Cs2ThSe3 (space group Cmcm); r²SCAN+rVV10; formation energy: -1.73 eV per atom